DFT results

| Crystal | Theory | Remark | Hopping rate per path along the step edge, at its foot, at 25 °C [s⁻¹] | Hopping rate per path along the step edge, at its foot, at 100 °C [s⁻¹] | Hopping rate per path along the step edge, at its foot, at 250 °C [s⁻¹] | Hopping rate per path along the step edge, at its foot, at 400 °C [s⁻¹] |
|---|---|---|---|---|---|---|
| lone Sn adatom at a square-microfaceted A step on Pt(111) | transition-state theory on RPBE with PBEsol's prefactor | the same calculation in r2SCAN+rVV10 missed its lab check on barriers | 290000 | 7.4e+06 | 3e+08 | 2.3e+09 |
| lone Ag adatom at a square-microfaceted A step on Os(0001) | transition-state theory on PBEsol with r²SCAN+rVV10's prefactor | the same calculation in r2SCAN+rVV10 missed its lab check on barriers | 380000 | 9.3e+06 | 3.6e+08 | 2.8e+09 |
| isolated Fe adatom at a close-packed step edge of Mo(110) | transition-state theory on RPBE with r²SCAN+rVV10's prefactor | the same calculation in r2SCAN+rVV10 missed its lab check on barriers | 67000 | 2.3e+06 | 1.3e+08 | 1.2e+09 |
| single hafnium adatom at the B-type step edge, with its triangular microfacet, on aluminum (111) | transition-state theory on r²SCAN+rVV10 | this method missed its lab check on barriers; the adatom is metastable, as it's lower once it enters or rearranges the surface; the prefactor is assumed, and may be tenfold off | 4.5e+08 | 2.4e+09 | 1.6e+10 | 4.7e+10 |
| a single Sb adatom at an A step (with a square microfacet) of Ru(0001) | transition-state theory on RPBE with PBEsol's prefactor | the same calculation in r2SCAN+rVV10 missed its lab check on barriers | 1800 | 130000 | 1.7e+07 | 2.6e+08 |
| lone Ag adatom at a square-microfaceted A step on Re(0001) | transition-state theory on PBEsol with r²SCAN+rVV10's prefactor | the same calculation in r2SCAN+rVV10 missed its lab check on barriers | 810000 | 1.7e+07 | 5.6e+08 | 3.9e+09 |
| a single Ta adatom at a close-packed step of Cu(100) | transition-state theory on r²SCAN+rVV10 | this method missed its lab check on barriers; the adatom is metastable, as it's lower once it enters or rearranges the surface; functionals disagree on its spin | 650000 | 1.3e+07 | 4.1e+08 | 2.8e+09 |
| isolated Sb adatom at a close-packed step edge of W(110) | transition-state theory on r²SCAN+rVV10 | this method missed its lab check on barriers; the slab's magnetism may be an artefact | 720 | 56000 | 8.1e+06 | 1.3e+08 |
| lone Rh adatom at a square-microfaceted A step on Zn(0001) | transition-state theory on PBEsol | the same calculation in r2SCAN+rVV10 missed its lab check on barriers; a lower site may have been missed; the adatom is metastable, as it's lower once it enters or rearranges the surface; the adatom is partly embedded, or the surface buckles under it; the prefactor is assumed, and may be tenfold off; only a scale, as the barrier is under 3 kT | 2.9e+12 | 4.2e+12 | 7e+12 | 9.9e+12 |
| isolated Au adatom at a close-packed step edge of Rh(100) | transition-state theory on RPBE with PBEsol's prefactor | the same calculation in r2SCAN+rVV10 missed its lab check on barriers | 2.2e+07 | 2.3e+08 | 3.3e+09 | 1.5e+10 |
| lone Ni adatom at a square-microfaceted A step on Ti(0001) | transition-state theory on r²SCAN+rVV10 with PBEsol's prefactor | this method missed its lab check on barriers | 26000 | 1.1e+06 | 8.4e+07 | 9.1e+08 |
| a single Ru adatom at a B step (with a triangular microfacet) of Ag(111) | transition-state theory on PBEsol with r²SCAN+rVV10's prefactor | the same calculation in r2SCAN+rVV10 missed its lab check on barriers; the adatom is metastable, as it's lower once it enters or rearranges the surface | 8000 | 400000 | 3.4e+07 | 4.1e+08 |
| isolated Zr adatom at a close-packed step edge of Ni(100) | transition-state theory on RPBE | the same calculation in r2SCAN+rVV10 missed its lab check on barriers; the adatom is metastable, as it's lower once it enters or rearranges the surface | 2.2e+07 | 2.2e+08 | 3.1e+09 | 1.4e+10 |
| single platinum adatom at the B-type step edge, with its triangular microfacet, on hafnium (0001) | transition-state theory on PBEsol | the same calculation in r2SCAN+rVV10 missed its lab check on barriers | 6.9e+08 | 3.1e+09 | 1.7e+10 | 4.5e+10 |
| single magnesium adatom at the B-type step edge, with its triangular microfacet, on palladium (111) | transition-state theory on r²SCAN+rVV10 with PBEsol's prefactor | this method missed its lab check on barriers; the slab's magnetism may be an artefact | 1.3e+08 | 9.7e+08 | 9.4e+09 | 3.3e+10 |
| a single Hf adatom at an A step (with a square microfacet) of Ir(111) | transition-state theory on RPBE with r²SCAN+rVV10's prefactor | the same calculation in r2SCAN+rVV10 missed its lab check on barriers | 29 | 4500 | 1.4e+06 | 3.5e+07 |